Calculated properties

Calculations on a Ga atom (with a share of the trapped electrons; neighbours O at 1.82, 1.84 and 1.86 Å; nearest metal Ga at 2.37 Å; 1.73 Å from the defect) at an O vacancy (charge 0; the missing O was bonded to 3 Ga; nearest metals Ga at 1.7 Å, Ga at 1.9 Å, Ga at 2.4 Å, Ga at 2.8 Å and Zn at 3.3 Å) in InGaZnO4 quenched into the amorphous state at 3 K ps⁻¹ with HSE06 ΔSCF on r2SCAN geometries (remark: not checked against measurements; a learned potential made the glass) yield a ΔBE(Ga 2p) relative to the Ga mean in the defect-free film of -0.54 eV. With transition-state theory on HSE06-D3(BJ)//r2SCAN+rVV10, we obtain for the reaction C3H9OSi* + H* → C3H10OSi at a full inhibitor layer of (dimethylamino)trimethylsilane (bound by SiMe3(NMe2) + H* → SiC3H9* + C2H7N; 2.8 per nm²) on amorphous SiO2 with 4.1 OH/nm² (1.45 nm² supercell) (remark: r2SCAN+rVV10 missed its lab check on layers' densities and losses; a lower path may exist; an unconfirmed saddle; one patch of a glass that a learned potential made; the slab has a lower form; with estimated vibrations) an Arrhenius activation energy Ea,f of the forward step, T = 250 °C of 1.63 eV, a log10 of the forward rate constant in s⁻¹ at 250 °C of -2.2 and a log10 of the reverse rate constant in s⁻¹ at 250 °C of 11.2.